First-principles data

- PdNiGeSi in No. 31, $\mathrm{As_{Si}}$, on 1 of 8 sublattice sites: r2SCAN meta-GGA substitution energy E$_{sub}$ 0.61 eV
- InPbI$_{3}$ in No. 63: GGA-PBE m$_{e}$* 0.37 m₀
- face-centered cubic titanium(001) surface, film 14.2 angstroms in thickness: GGA-PBE vacuum work function 3.78 eV [measured: Ti (P63/mmc): work function 4.1 eV (approximate value, photoelectric threshold)]
- ordered W$_{0.5}$Mo$_{0.5}$Si$_{2}$(100) surface in No. 12, film 7.8 angstroms in thickness: GGA-PBEsol vacuum work function 4.52 eV
- Tl$_{2}$TiF$_{6}$(11$\bar{2}$0) surface in No. 164, film 5.9 angstroms in thickness: PBEsol+U conduction band minimum below the vacuum level 3.12 eV
- half-Heusler HfPtGe in F-43m: GGA-PBEsol density 12.99 g/cm3, average nearest-neighbour interatomic distance 2.646 Å, mean Hf–neighbor distance (4 nearest neighbors) 2.646 Å
- C15 LaRu$_{2}$ in No. 227, $\mathrm{Cu_{Ru}}$, on 1 of 16 sublattice sites: BLYP D(E) averaged from about 0.4 eV below to about 0.4 eV above E$_{F}$ 1.269 states/eV per atom
- fcc palladium(001) surface, film 11.6 angstroms in thickness: PET-OMat-S (machine-learned potential) surface energy per unit area 1.48 J/m2 [measured: Pd (fcc, Fm-3m): mean surface energy 2.1 J/m²]